{"formula": "gas-phase dissociative ionization e⁻ + GaH3(thf) → GaH3⁺ (as loosely held pieces) + THF + 2 e⁻", "case": "thf: tetrahydrofuran", "xc": "B2GP-PLYP-D3(BJ)//ωB97X-D3(BJ)", "remark": "not checked against measurements", "0 K thermochemical limit for the reaction [eV]": 10.89}
{"formula": "dissociative ionization of gas-phase PCl2(SH) by electron impact to give PCl(SH)⁺ + Cl + 2e⁻", "xc": "ωB97M-V//ωB97X-D3(BJ)", "remark": "not checked against measurements", "0 K thermochemical limit for the reaction [eV]": 11.14}
{"formula": "gas-phase dissociative ionization e⁻ + SnMe2Et → SnMeEt⁺ + CH3 + 2 e⁻", "xc": "r2SCAN-D4//ωB97X-D3(BJ)", "remark": "not checked against measurements", "0 K thermochemical limit for the reaction [eV]": 8.98}
{"formula": "gas-phase EI fragmentation pathway Ta(O)H2 + e⁻ → Ta(O)H + H⁺ + 2e⁻", "xc": "r2SCAN-D4//ωB97X-D3(BJ)", "remark": "not checked against measurements; a ground state's spin is unsure", "0 K thermochemical limit for the reaction [eV]": 16.83}
{"formula": "dissociative attachment of a free electron to WO2H (gas phase, products W(O)H⁻ and O)", "xc": "ωB97M-V//ωB97X-D3(BJ)", "remark": "not checked against measurements", "0 K thermochemical limit for the reaction [eV]": 5.74}
{"formula": "gas-phase dissociative ionization e⁻ + SeH(OiPr) → SeH⁺ + OiPr + 2 e⁻", "xc": "PBE0-D3(BJ)//ωB97X-D3(BJ)", "remark": "not checked against measurements", "0 K thermochemical limit for the reaction [eV]": 11.88}
{"formula": "gas-phase dissociative ionization e⁻ + AlH3(OMe2) → AlH3 + Me2O⁺ + 2 e⁻", "xc": "PBE0-D3(BJ)//ωB97X-D3(BJ)", "remark": "not checked against measurements", "0 K thermochemical limit for the reaction [eV]": 10.53}
{"formula": "e + Ga(O2CH)3 → O2CH + Ga(O2CH)2+ + 2e (dissociative ionization, gas phase)", "xc": "B2GP-PLYP-D3(BJ)//ωB97X-D3(BJ)", "remark": "not checked against measurements", "0 K thermochemical limit for the reaction [eV]": 11.87}